Calculated properties

chalcopyrite silver aluminum selenide [I4̄2d] / GAM / elastic stiffness c44 24.49 GPa / polycrystalline Poisson's ratio ν (Hill average) 0.318 / speed of sound (longitudinal, polycrystalline) 3.830 km/s / v_t (polycrystal) 1.980 km/s / θ_D^el 220.8 K
BiPdTi₆ [Pm3̄], substitutional lead impurity at the bismuth site (PbBi), 1 out of 4 / r2SCAN+SOC / near-Fermi-level density of states (DOS, window half-width ≈ 0.4 eV) 1.021 states/eV per atom
Co₂NbTe₃ [P2₁/m] / PBEsol+DMFT / maximum PM-phase persistent d-shell moment 0.902 μB / largest equal-time local magnetic moment of any d shell 1.745 μB
AgYS₂ [P2/m], substitutional cadmium impurity at the silver site (CdAg), 1 out of 8 / HSE06 hybrid DFT / calculated width of the largest electronic gap close to E_F 2.701 eV / calculated HOMO-LUMO gap 0.000 eV
Zr₃HfN [Pm3̄m] / LAK / near-Fermi-level density of states (DOS, window half-width ≈ 0.4 eV) 0.793 states/eV per atom
SrBa₂S₃ [Immm] / r2SCAN meta-GGA / volume per atom 31.3 Å³ per atom
Pd₃Pt₂Y [R3̄m], (0001) face, slab thickness = 21.1 Å / r2SCAN meta-GGA / near-Fermi-level density of states (DOS, window half-width ≈ 0.2 eV) 0.696 states/eV per atom
InAu₂ [I4/mcm] / r2SCAN+D3(BJ)-ATM / formation energy -0.16 eV atom⁻¹
SrCoRuGe2 [I-4m2], neutral Ge vacancy, 25-atom cell, from the pure elements / DFT (PBEsol) / defect formation enthalpy ΔH_f 3.05 eV
Sc₃Te₂S₂ [C2/m] / DFT (PBEsol) / θ_D^el 324.6 K
UOSe (uranium oxyselenide) [P4/nmm], (100) face, slab thickness = 3.8 Å / r2SCAN meta-GGA / net magnetization 0.67 μB/atom
Al₂NiRh [Fm3̄m] / PET-OMat-S (machine-learned potential) / volume per atom 12.9 Å³ per atom